First-principles data

Crystal	Symmetry	Method	Remark	Surface energy [J/m²]
ordered Ge0.4375Si0.5625(01-2)	P1	r²SCAN	may be polar	1.40